Simulation summary

- zinc-blende GeSi (F-43m), Sr-on-Si substitution: r2SCAN meta-GGA distance between Sr and its nearest neighbor Ge in the -2 charge state 2.79 angstrom, Sr off-site displacement, q = -2 1.17 angstrom